First-principles data

## W(110), with half a layer of O in threefold hollows (2×1), Mo atom (in F5Mo; bonded to 5 F, and to O of the surface) of reacted MoF6 (split into F5Mo (on O and W) and F (on W)), coverage 0.88 per nm²
RPBE ΔSCF on r2SCAN+rVV10 geometries results
remark: not checked against measurements; other products may be lower; less sure for a transition metal in a compound
core-level Mo 3d5/2 binding-energy shift (relative to Mo bonded to 6 F in gaseous MoF6, after adding the adsorbate-free surface's work function): -7.74 eV